| Formula | Space group | Functional | Incompressibility [GPa] |
|---|---|---|---|
| HfMo7 | C2/m | r2SCAN | 245 |
| Ni7PdSi8 | P-1 | r2SCAN | 178 |
| GaAl2Se3 | C2/m | r2SCAN+D4 | 25 |
| NiPtO2 | R-3m | r2SCAN | 225 |
| RbScF4 | Cmc21 | r2SCAN | 30 |
| Nb3V9Au6C8 | P31m | r2SCAN | 202 |
| ZnIn2Te4 | I-4 | r2SCAN+rVV10 | 32 |
| cubic perovskite KPaO3 | - | r2SCAN+rVV10 | 147 |
| ordered Hf0.2Zr0.8N | I4/m | r2SCAN | 267 |
| Sc4ZrN5 | I4/mmm | PBEsol | 226 |
| Zn5Ga16Sn3SbAs23 | P1 | r2SCAN | 66 |
| Na2ZrGe2O7 | P-1 | r2SCAN+rVV10 | 84 |